Task: estimate the PET-MAD-S 1.6 (machine-learned potential) result for the (110) facet of tantalum tetratelluride (P4/mcc, no. 124) (slab thickness = 14.1 Å).
Answer: surface energy per unit area 0.09 J/m^2